Computed values

With BEEF-vdW, we obtain for a vanadium atom occupying a tungsten lattice site in a sheet of Ag<sub>2</sub>WSe<sub>4</sub> (1 in 4) (remark: doubtful) a net spin magnetisation per cell of 0.500 μ_B and a maximum local spin moment of 0.058 μ_B.